Simulation summary

## Ta6CrMo5 (space group Immm), +1.5% biaxial strain in the (010) plane
r²SCAN results
unit-cell edge length a: 4.586 angstrom
cell parameter along the b axis: 6.314 angstrom
c-axis lattice parameter: 13.78 angstrom
crystallographic density Dx: 13.47 g/cm3
average nearest-neighbour interatomic distance: 2.767 angstrom
minimum distance from Cr to its nearest neighbors: 2.761 angstrom

## tellurium (space group R-3), pressure: 0.5 GPa
HSE06 results
unit-cell edge length a: 12.23 angstrom
c-axis lattice parameter: 4.948 angstrom
crystallographic density Dx: 5.946 g/cm3
average nearest-neighbour interatomic distance: 2.793 angstrom
minimum distance from Te to its nearest neighbors: 2.793 angstrom
longest Te bond length in the first coordination shell: 3.555 angstrom
experiment: Te (rhombic (as listed), metallic) at ambient pressure: density = 6.25 g/cm³

## C14H12Cl6Si2 (space group P-1), (001) in-plane biaxial strain of +1.5%
HSE06+D3 results
unit-cell edge length a: 6.536 angstrom
cell parameter along the b axis: 8.751 angstrom
c-axis lattice parameter: 9.432 angstrom
crystallographic density Dx: 1.580 g/cm3
average nearest-neighbour interatomic distance: 1.318 angstrom
minimum distance from C to its nearest neighbors: 1.082 angstrom

## CSe2 (space group P42/mnm), at 3 GPa
HSE06+D3 results
unit-cell edge length a: 5.095 angstrom
c-axis lattice parameter: 5.723 angstrom
crystallographic density Dx: 3.798 g/cm3
average nearest-neighbour interatomic distance: 1.680 angstrom
minimum distance from Se to its nearest neighbors: 1.680 angstrom
longest Se bond length in the first coordination shell: 1.680 angstrom

## Cd3PbTe4 (space group P-43m)
GGA-PBEsol results
unit-cell edge length a: 6.682 angstrom
crystallographic density Dx: 5.872 g/cm3
average nearest-neighbour interatomic distance: 2.867 angstrom

## Pt2B (space group P63/mmc)
r²SCAN results
unit-cell edge length a: 2.924 angstrom
c-axis lattice parameter: 10.35 angstrom
crystallographic density Dx: 17.37 g/cm3
average nearest-neighbour interatomic distance: 2.184 angstrom

## MoPt3Si5 (space group P3m1)
r²SCAN results
unit-cell edge length a: 3.952 angstrom
c-axis lattice parameter: 10.81 angstrom
crystallographic density Dx: 9.328 g/cm3
average nearest-neighbour interatomic distance: 2.463 angstrom

## F (space group Pbca)
rVV10 results
unit-cell edge length a: 5.858 angstrom
cell parameter along the b axis: 5.972 angstrom
c-axis lattice parameter: 6.423 angstrom
crystallographic density Dx: 2.246 g/cm3
average nearest-neighbour interatomic distance: 1.439 angstrom
experiment: F2 (solid): density = 1.9 g/cm³

## A15 triniobium germanide, (111) in-plane biaxial strain of -0.5%
r²SCAN results
unit-cell edge length a: 5.141 angstrom
crystallographic density Dx: 8.588 g/cm3
average nearest-neighbour interatomic distance: 2.645 angstrom
experiment: unstrained Nb3Ge (β-W type, Pm-3n): density = 8.47 g/cm³ (X-ray density); unstrained Nb3Ge (β-W, Pm-3n): a = 5.166 Å

## TaNbCN (space group P-1)
r²SCAN results
unit-cell edge length a: 3.149 angstrom
cell parameter along the b axis: 5.450 angstrom
c-axis lattice parameter: 5.467 angstrom
crystallographic density Dx: 11.26 g/cm3
average nearest-neighbour interatomic distance: 2.189 angstrom

## Zn4SeTe2S (space group Cm), ε_[001] = +1.6%, uniaxial
HSE06 results
unit-cell edge length a: 15.36 angstrom
cell parameter along the b axis: 4.119 angstrom
c-axis lattice parameter: 7.259 angstrom
crystallographic density Dx: 5.151 g/cm3
average nearest-neighbour interatomic distance: 2.478 angstrom
minimum distance from Zn to its nearest neighbors: 2.376 angstrom

## Fe2Tl2As (space group Fmm2)
GGA-PBE results
unit-cell edge length a: 6.647 angstrom
cell parameter along the b axis: 10.37 angstrom
c-axis lattice parameter: 6.316 angstrom

## Zr5VC6 (space group C2/m), (001) in-plane biaxial strain of -2.25%
r²SCAN results
unit-cell edge length a: 5.540 angstrom
cell parameter along the b axis: 9.598 angstrom
c-axis lattice parameter: 5.714 angstrom
crystallographic density Dx: 6.690 g/cm3
average nearest-neighbour interatomic distance: 2.243 angstrom
minimum distance from Zr to its nearest neighbors: 2.287 angstrom

## Zr6In2N (space group P4/mmm), -0.5% uniaxial strain along [110]
r²SCAN results
unit-cell edge length a: 4.484 angstrom
c-axis lattice parameter: 9.012 angstrom
crystallographic density Dx: 7.248 g/cm3
average nearest-neighbour interatomic distance: 2.661 angstrom
minimum distance from Zr to its nearest neighbors: 2.242 angstrom
longest Zr bond length in the first coordination shell: 3.181 angstrom

## silver(I) cyanide (space group R3m), (11-20) in-plane biaxial strain of +1%
HSE06+D3 results
unit-cell edge length a: 6.356 angstrom
c-axis lattice parameter: 5.290 angstrom
crystallographic density Dx: 3.633 g/cm3
average nearest-neighbour interatomic distance: 1.456 angstrom
minimum distance from C to its nearest neighbors: 1.161 angstrom
longest C bond length in the first coordination shell: 1.161 angstrom
experiment: unstrained AgCN (R3m): density = 3.95 g/cm³ (given as specific gravity); unstrained AgCN (trigonal, R3m): a = 6.005, c = 5.257 Å

## HgGaCl4 (space group P-1), -2.4% uniaxial strain along [100]
HSE06+D3 results
unit-cell edge length a: 6.388 angstrom
cell parameter along the b axis: 6.712 angstrom
c-axis lattice parameter: 9.464 angstrom
crystallographic density Dx: 3.941 g/cm3
average nearest-neighbour interatomic distance: 2.238 angstrom
minimum distance from Hg to its nearest neighbors: 2.509 angstrom